Task: estimate the B2GP-PLYP-D3(BJ)//ωB97X-D3(BJ) result for the gas-phase dissociative ionization e⁻ + MnCp(CO)(OH2) → MnCp(CO)⁺ + H2O + 2 e⁻ (remark: not checked against measurements; a ground state's spin is unsure; spin-contaminated).
Answer: thermochemical threshold at 0 K 6.14 eV

Task: estimate the LAK on r2SCAN geometries result for an In atom (bonded to 6 O at 2.18 to 2.29 Å) in amorphous In-Zn oxide (In:Zn = 1:2) (defect-free, quenched sample 6) (remark: such values missed their lab check, which had only other elements; a learned potential made the glass).
Answer: ¹¹⁵In NMR quadrupolar coupling parameter C_Q -146 MHz

Q: What does r2SCAN ΔSCF on r2SCAN+rVV10 geometries give for an I atom (bonded to Si) of intact adsorbed SiH2I2 on (2×1)-reconstructed Si(100) surface with one Si–NH₂ and one Si–H per dimer, all Si–NH₂ on the same side of the row (surface concentration Γ = 0.85 nm⁻²) (remark: not checked against measurements; at best metastable, as a reacted form is lower)?
A: The I 3d5/2 binding energy shift relative to I bonded to Si in gas-phase SiH₂I₂ is -2.43 eV, the I 3d5/2 binding-energy shift excluding final-state relaxation, relative to I bound to Si in gaseous SiH₂I₂ is -1.00 eV and the screening contribution to the I 3d5/2 binding energy shift with respect to I bound to Si in gaseous SiH₂I₂ is -1.43 eV.

Task: estimate the r2SCAN+rVV10 result for the reaction O-H* + O-TaCl4* → (O)2TaCl3* + HCl (later ligand exchange; following O-H* + TaCl5 → O-TaCl4* + HCl; the grafted Ta is bonded to one O and two OH of the surface) on (0001)-oriented α-Al₂O₃ with a hydroxylated surface, 15.3 bridge-bonded OH per nm² (in-plane supercell area 1.37 nm²) (remark: this method missed its lab check on barriers; a higher saddle may lie on the way).
Answer: barrier height 0.62 eV, activation energy of the reverse reaction starting from the adsorbed products 0.26 eV and ΔE‡_overall, largest rise from any state to a subsequent one, desorption step included 0.78 eV

Q: What does DFT-HSE06 give for antisite phosphorus on the gallium sublattice (PGa) in zinc-blende GaP (F4̄3m, no. 216) (charge -1, spin 1/2, about C3v symmetry, nucleus: P with 1 P at 2.29 Å and 3 Ga at 2.35 to 2.36 Å, 2.29 Å from the atom with the most spin, mean of 3 alike) (remark: the isotropic part lacks core polarization)?
A: The isotropic ³¹P hyperfine coupling constant is 211 MHz and the axial hyperfine parameter b of phosphorus-31 (with A∥ = a + 2b) is 39.5 MHz.

Task: estimate the DFT-HSE06 result for calcium replacing gallium adjacent to sulfur replacing nitrogen (CaGa–SN) in wurtzite GaN (P6₃mc, no. 186) (charge +1, spin 1/2, about Cs symmetry, nucleus: Ga with 4 N at 1.93 to 1.95 Å, 3.34 Å from the atom with the most spin) (remark: the isotropic part lacks core polarization).
Answer: gallium-69 contact hyperfine constant -10.2 MHz and anisotropic part (A∥ − a_iso)/2 of the ⁶⁹Ga hyperfine interaction 0.54 MHz

Q: What does PBEsol on HSE06 geometries give for Mg on Hf's site next to interstitial H in HfZrO4 (Pc) (polar orthorhombic phase, Hf and Zr in alternate (001) planes, charge 0, spin 1/2, about C1 symmetry, nucleus: Zr with 7 O at 2.02 to 2.28 Å, 2.27 Å from the atom with the most spin) (remark: this charge is never the stable one; the isotropic part is numerically unsure by about 3 MHz; the isotropic part lacks core polarization)?
A: The ⁹¹Zr Fermi contact term A_iso is 6.71 MHz.

Task: estimate the rev-vdW-DF2 result for the reaction Ru(CO)4* → Ru(CO)3* + CO* on Al-terminated RuAl(100) precovered with 22.3 Ru per nm² (1.07 nm² cell) (remark: the layer has a lower arrangement that the search missed; the layer rearranges into a lower form than its reference; the layer is metastable).
Answer: Ru-C bond length in the transition state (breaking bond) 2.44 Å, modulus of the imaginary harmonic frequency of the transition structure on a rigid slab 116 cm⁻¹, net Bader charge on the adsorbate in the activated complex -0.85 e and zero-point vibrational energy correction to the forward reaction barrier 0.00 eV

Q: What does r2SCAN on r2SCAN+rVV10 geometries give for an N atom (in C12H33HfN4, which has no bond to the surface; bonded to H, 2 C and Hf) of reacted Hf(NEtMe)4 (turned into C12H33HfN4 (with H from the slab, with no bond to the surface)) on H-covered Ru(0001) (θ = 1 ML, fcc sites) (surface concentration Γ = 0.63 nm⁻²) (remark: other products may be lower; the hole is probably overscreened in this small cell)?
A: The Bader charge on core-ionised N, counting the hole's positive charge is -1.24 e and the Bader electrons gained by the adsorbate upon core-hole creation (overestimates the charge transfer) is 0.38.

Task: estimate the LAK on r2SCAN geometries result for an O atom (neighbours Ga at 1.82 Å (which has 4 O), Ga at 1.87 Å (4 O), In at 2.24 Å (6 O); 2.72 Å from the defect) at an O vacancy holding one H (charge +1; as H on metal; the missing O was bonded to 2 Ga and 1 Zn; nearest metals Ga at 1.6 Å, Zn at 2.6 Å, Ga at 2.7 Å, Ga at 2.9 Å and Ga at 3.1 Å) in amorphous phase of In-Ga-Zn-O with 1:2:1 cation stoichiometry (remark: such values missed their lab check; a learned potential made the glass).
Answer: ¹⁷O quadrupolar coupling constant C_Q 5.11 MHz and electric-field-gradient (EFG) asymmetry η 0.47

Task: estimate the r2SCAN+rVV10 result for ZrO₂ (polar orthorhombic, No. 29) doped with Sc on 6.25% of cation sites and H on 3.12% of anion sites (zero stress, one Zr₃₀Sc₂O₆₂H₂ special quasirandom structure (SQS)).
Answer: mean q_B(Sc) 2.11 e, mean q_B(Zr) 2.68 e, mean q_B(O) -1.35 e and mean q_B(H) -0.65 e

Q: What does DD-PBE0 on HSE06 geometries give for Mo on Sn's site in rutile SnO2 (P42/mnm) (charge 0, spin 1, about C2h symmetry, nucleus: Sn with 6 O at 2.05 to 2.07 Å, 3.72 Å from the atom with the most spin, mean of 2 alike) (remark: the isotropic part lacks core polarization)?
A: The ¹¹⁹Sn isotropic hyperfine parameter is -71.8 MHz and the A_dip(¹¹⁹Sn) (A∥ = A_iso + 2A_dip) is -1.80 MHz.